Calculated properties

Task: estimate the DFT (r2SCAN) result for Rh2Bi3 in R-3c.
Answer: average net Bader charge per Rh atom -0.53 e and average net Bader charge per Bi atom 0.35 e

Task: estimate the DFT (r2SCAN) result for ScZr4Ti in #2.
Answer: average net Bader charge per Sc atom 1.11 e, average net Bader charge per Zr atom -0.29 e and average net Bader charge per Ti atom 0.05 e

Q: What does DFT (r2SCAN) give for Y2Ni4IrGa3 in P-4m2?
A: The average net Bader charge per Y atom is 1.76 e, the average net Bader charge per Ni atom is -0.55 e, the average net Bader charge per Ir atom is -1.07 e and the average net Bader charge per Ga atom is -0.08 e.

Q: What does r2SCAN+rVV10 give for FeIn2TeSe3 in #1?
A: The average net Bader charge per Fe atom is 0.90 e, the average net Bader charge per In atom is 1.03 e, the average net Bader charge per Te atom is -0.54 e and the average net Bader charge per Se atom is -0.80 e.

Q: What does DFT (r2SCAN) give for Ca7RuN6 in Pbcn?
A: The average net Bader charge per Ca atom is 1.38 e, the average net Bader charge per Ru atom is 1.02 e and the average net Bader charge per N atom is -1.78 e.

Q: What does DFT (r2SCAN) give for Ti5Ta4W2 in P-1?
A: The average net Bader charge per Ti atom is 0.72 e, the average net Bader charge per Ta atom is -0.26 e and the average net Bader charge per W atom is -1.28 e.

Task: estimate the DFT (r2SCAN) result for Dy2OSeF2 in #176.
Answer: average net Bader charge per Dy atom 2.18 e, average net Bader charge per O atom -1.39 e, average net Bader charge per Se atom -1.32 e and average net Bader charge per F atom -0.82 e

Q: What does DFT (r2SCAN) give for IrCuB in #43?
A: The average net Bader charge per Ir atom is -0.54 e, the average net Bader charge per Cu atom is 0.35 e and the average net Bader charge per B atom is 0.19 e.

Q: What does r2SCAN+rVV10 give for Al2Si2O5(OH)4 in Cc?
A: The average net Bader charge per Al atom is 2.60 e, the average net Bader charge per H atom is 0.60 e, the average net Bader charge per Si atom is 3.35 e and the average net Bader charge per O atom is -1.59 e.

Task: estimate the DFT (r2SCAN) result for Nb5VMo6 in #71.
Answer: average net Bader charge per Nb atom 0.56 e, average net Bader charge per V atom 0.68 e and average net Bader charge per Mo atom -0.58 e

Q: What does DFT (r2SCAN) give for Mg2Ru5SnSi2 in #127?
A: The average net Bader charge per Mg atom is 1.64 e, the average net Bader charge per Ru atom is -1.04 e, the average net Bader charge per Sn atom is 0.47 e and the average net Bader charge per Si atom is 0.72 e.

Task: estimate the r2SCAN+rVV10 result for BaZn2As2 in Fddd.
Answer: average net Bader charge per Ba atom 1.37 e, average net Bader charge per Zn atom 0.50 e and average net Bader charge per As atom -1.18 e